DFT results

trigonal Rb₃ClBr₂ (P3̄m1, #164)
functional: DFT-PBEsol
K_0: 15 GPa

tetragonal IrNi₅Co (I4mm, #107)
functional: PET-OMat-S (machine-learned potential)
K_0: 212 GPa

trigonal NiFe₂Mn₃ (P3m1, #156)
functional: DFT-PBEsol
K_0: 253 GPa

SrCaTiO4 (Cmcm), on the lattice of SrCaGeO4
functional: rigid-ion Morse (force field)
K_0: 170 GPa

tetragonal CoMo₂ (I4/mcm, #140)
functional: DFT-PBEsol
K_0: 285 GPa

orthorhombic W₃Ta₂Nb₃ (Immm, #71)
functional: DFT-PBEsol
K_0: 234 GPa

tetragonal CdAg₄Sc₅ (P4/mmm, #123)
functional: PET-OMat-S (machine-learned potential)
K_0: 74 GPa

cubic Mn₃Si (Fm3̄m, #225)
functional: MACE-MPA-0 (machine-learned potential)
K_0: 161 GPa

rhombohedral Ga₄HgAs₄Se (R3m, #160)
functional: PET-MAD-S 1.6+D3(BJ) (machine-learned potential)
K_0: 62 GPa

tetragonal Sn₄PtNiFe₂Nb₄ (I4̄, #82)
functional: DFT-HSE06
K_0: 175 GPa

orthorhombic W₄TaZrNb₂Si₄ (Amm2, #38)
functional: DFT-HSE06
K_0: 241 GPa

ScPtAgAl (F-43m), on the lattice of ScPtCuAl
functional: DFT-PBEsol
K_0: 200 GPa

Mg2CuScS4 (I-42m)
functional: MACE-MPA-0 (machine-learned potential)
K_0: 59 GPa

Cs2InBiI6 (R-3)
functional: MACE-MPA-0 (machine-learned potential)
K_0: 11 GPa

hexagonal MgAuNb (P6₃/mmc, #194)
functional: DFT-PBEsol
K_0: 131 GPa

monoclinic Au₂AgK₂FrSb₂ (C2/m, #12)
functional: DFT-PBEsol
K_0: 22 GPa

cubic SnBa₆O₈ (Fm3̄m, #225)
functional: rigid-ion Morse (force field)
K_0: 58 GPa

rhombohedral InBi₃S₆ (R3̄m, #166), ordering with R3̄m symmetry, 17% of pairs unlike
functional: PET-OMat-S+D3(BJ) (machine-learned potential)
K_0: 36 GPa

Li2TeI6 (R-3)
functional: rVV10
K_0: 17 GPa

tetragonal AlCoRu₂ (P4/mmm, #123)
functional: optPBE-vdW
K_0: 217 GPa

Na2HCl (P4/mmm)
functional: PET-OMAD-S (machine-learned potential)
K_0: 24 GPa

trigonal Mo₄Ta₂Nb₃ (P3̄m1, #164)
functional: DFT-r2SCAN
K_0: 223 GPa

tetragonal AgNiTi₄ (P4/mmm, #123)
functional: PET-OMat-S (machine-learned potential)
K_0: 120 GPa

VWFe (P4/nmm)
functional: MACE-MPA-0 (machine-learned potential)
K_0: 247 GPa